Simulation summary

Task: estimate the RPBE//r2SCAN+rVV10 result for the reaction H2S(g) → S(surface) + H2(g) on S/Al(111) with 14.5 S atoms nm⁻² adsorbed on the originally clean surface (0.83 nm² supercell) (remark: r2SCAN+rVV10 missed its lab check; a rebuilt layer, which a real surface needn't reach).
Answer: mean energy of reaction for building up this coverage from zero -1.32 eV